Calculated properties

damiaoite (PtIn<sub>2</sub>)
functional: DFT-r2SCAN
density of states at the Fermi level: 0.37 per eV per atom

Ba<sub>2</sub>Zn<sub>3</sub>Ga<sub>4</sub>Al (P-4m2)
functional: DFT-r2SCAN
compression modulus: 54 GPa

Na2PuS3 (C2/m)
functional: DFT-r2SCAN
electron density-of-states effective mass: 9.1 m_e
N<sub>c</sub> at room temperature: 6.9e+20 cm⁻³
gap to the next-higher conduction band in the same spin channel: 0.00 eV
separation between E<sub>c</sub>↑ and E<sub>c</sub>↓: 1.33 eV
hole effective mass: 1.4 m_e
m<sub>h</sub>* (DOS): 1.4 m_e

Ba<sub>7</sub>PtAu<sub>3</sub> (Cm)
functional: DFT-r2SCAN
ρλ product along the least favorable axis: 51.9 ×10⁻¹⁶ Ω m²

LaNiN<sub>3</sub> (Cmmm)
functional: DFT-r2SCAN
lightness in the CIE L*a*b* color space: 72
CIE a*: 2
CIELAB b* (+ yellow, − blue): 0.00
C*<sub>ab</sub>: 2

ZnSc<sub>2</sub>Se<sub>4</sub> (Fd-3m)
functional: DFT-r2SCAN
n(Zn 3d) per atom summed over filled states: 10
DOS-weighted average of E − E<sub>VBM</sub> over occupied Zn 3d states: -6.74 eV
n(Sc 3d) per atom summed over filled states: 1.6
n(Se 4p) per atom summed over filled states: 4.9
DOS-weighted average of E − E<sub>VBM</sub> over occupied Se 4p states: -2.31 eV

ordered Cs<sub>2</sub>Rb<sub>0.5</sub>K<sub>0.5</sub>Sb (P-6m2)
functional: r²SCAN+rVV10
K–Sb nearest-neighbor distance: 3.62 Å
Rb–Sb nearest-neighbor distance: 3.62 Å
nearest-neighbour Cs–Cs distance: 3.91 Å

Nb<sub>5</sub>Si<sub>3</sub> (I4/mcm)
functional: DFT-r2SCAN
nearest-neighbour Nb–Nb distance: 2.53 Å
nearest-neighbour Si–Si distance: 2.53 Å
Nb–Si nearest-neighbor distance: 2.65 Å